Simulation summary

LAK on r²SCAN geometries gives an In atom (bonded to 6 O at 2.07 to 2.38 Å) in amorphous InGaZnO4 (defect-free, quenched sample 8) (remark: such values missed their lab check, which had only other elements; a learned potential made the glass) a C_Q (e²qQ/h) of ¹¹⁵In of -247 MHz.